Calculated properties

At the PBEsol level, GaVO4 in #82 (remark: doubtful: two programs disagree under PBEsol) shows an electron effective mass m* of 2.34 mₑ.

According to r2SCAN, NaLi3Be2Te2S2 in #8 has an electron effective mass m* of 0.51 mₑ.

At the TASK level, NaAcSbH in #187 shows an electron effective mass m* of 0.28 mₑ.

At the r2SCAN level, Mg2Cd2ZnTe5 in #160 shows an electron effective mass m* of 0.14 mₑ.

At the r2SCAN level, In2Ga3As3P2 in #160 shows an electron effective mass m* of 0.05 mₑ.

At the r2SCAN+D3(BJ) level, HfSe2Br2 in #12 shows an electron effective mass m* of 0.54 mₑ.

At the LDA level, Sc3GaAl2N6 in P-3m1 shows an electron effective mass m* of 0.39 mₑ.

According to AK13, Al7InO12 in #6 has an electron effective mass m* of 0.67 mₑ.

At the mBJ level, Li2CdSnTeSe3 in Cm shows an electron effective mass m* of 0.26 mₑ.

At the r2SCAN level, GeCdZn5Se7 in #160 (remark: doubtful) shows an electron effective mass m* of 0.81 mₑ.

According to r2SCAN+rVV10, Cd3HgS3Te in #160 has an electron effective mass m* of 0.09 mₑ.

According to mBEEF, LuScIn2N4 in P2/m has an electron effective mass m* of 0.22 mₑ.